DFT results

Mg3HgTe3Se (space group R3m) | LDA (VWN) (remark: doubtful: it includes the strain energy of another functional's geometry) | mixing energy relative to Mg3HgTe4 and Mg3HgSe4 in the P-43m structure 9.216 meV/atom